DFT results

In2Ga2PAs2Sb (Pm)
functional: DFT (PBEsol)
enthalpy of mixing ΔH_mix from the Pm end members Ga4PAs2Sb and In4PAs2Sb: 18.23 meV/atom

monoclinic ordered In0.25Ga0.75P0.25As0.5Sb0.25 (Pm)
functional: DFT (PBE)
enthalpy of mixing ΔH_mix from the Pm end members Ga4PAs2Sb and In4PAs2Sb: 40.95 meV/atom